First-principles data

HSE06 predicts that the point defect Inᵢ× in InAl₅As₅Sb in #8 (36-atom cell, from the pure elements) (remark: doubtful: it includes the strain energy of another functional's geometry) has a defect formation energy of 3.38 eV. r²SCAN predicts that neutral vanadium on the Au site in V₄AuSiC₂ in #187 (32-atom cell, from the pure elements) has a defect formation energy of 0.20 eV.